First-principles data

In the lab, BaB2O4 (R3c) shows a refractive index of 1.67 (single crystal). In the lab, BaB2O4 (beta, R3c) shows a size of the birefringence of 0.118. Calculations on BaB2O4 (BBO) (Pbcn) with r2SCAN yield an ε_∞ of 2.66, an ionic dielectric constant of 3.99, a RI of 1.63, a linear birefringence of 0.139, a reflectivity below the band gap of 0.058 and an α_e of 8.40 Å³ per formula unit.
Calculations on NiMnO2F2 (P2/c) with r2SCAN+U and HSE06 yield an ε_∞ of 4.34, an ionic dielectric constant of 4.49, a RI of 2.08, a linear birefringence of 0.403, a reflectivity below the band gap of 0.124 and an α_e of 7.63 Å³ per formula unit.
With r2SCAN, we obtain for Ca2MgN2 (P21/c) an ε_∞ of 5.45, an ionic dielectric constant of 7.67, a RI of 2.33, a linear birefringence of 0.137, a reflectivity below the band gap of 0.160 and an α_e of 11.2 Å³ per formula unit.
With HSE06, we obtain for Mg2(SeO3)F2 (Pnma) an ε_∞ of 2.62, a RI of 1.62, a linear birefringence of 0.085, a reflectivity below the band gap of 0.056 and an α_e of 7.86 Å³ per formula unit.
Calculations on Dy3(SeO3)4F (P63mc) with r2SCAN (remark: has imaginary modes) yield an ε_∞ of 3.05, an ionic dielectric constant of 4.35, a RI of 1.75, a linear birefringence of 0.021, a reflectivity below the band gap of 0.074 and an α_e of 30.5 Å³ per formula unit.
With HSE06, we obtain for La2OS2 (Pnma) an ε_∞ of 5.27, a RI of 2.30, a linear birefringence of 0.108, a reflectivity below the band gap of 0.155 and an α_e of 16.4 Å³ per formula unit.
With HSE06, we obtain for cubic double perovskite barium magnesium tungstate an ε_∞ of 4.05, a RI of 2.01, a linear birefringence of 0.000, a reflectivity below the band gap of 0.113 and an α_e of 16.1 Å³ per formula unit.
When LiHF2 (R-3m) is measured, the refractive index is 1.319 (at 589 nm, middle principal value). Calculations on LiHF2 (lithium bifluoride) (R-3m) with r2SCAN yield an ε_∞ of 1.88, an ionic dielectric constant of 8.98, a RI of 1.37, a linear birefringence of 0.096, a reflectivity below the band gap of 0.024 and an α_e of 1.79 Å³ per formula unit.
Calculations on Gd5O24Y11 (P1) with HSE06 yield an ε_∞ of 3.61, a RI of 1.90, a linear birefringence of 0.001, a reflectivity below the band gap of 0.096 and an α_e of 67.5 Å³ per formula unit.
With r2SCAN, we obtain for paraelectric hexagonal GaO3Y an ε_∞ of 3.90, an ionic dielectric constant of 15.4, a RI of 1.98, a linear birefringence of 0.016, a reflectivity below the band gap of 0.107 and an α_e of 7.26 Å³ per formula unit.
Calculations on LiBiF6 (R-3) with HSE06 yield an ε_∞ of 2.24, a RI of 1.50, a linear birefringence of 0.001, a reflectivity below the band gap of 0.040 and an α_e of 7.39 Å³ per formula unit.
With HSE06, we obtain for Hf3IrO12Sr4 (P-1) an ε_∞ of 4.38, a RI of 2.09, a linear birefringence of 0.050, a reflectivity below the band gap of 0.125 and an α_e of 33.6 Å³ per formula unit.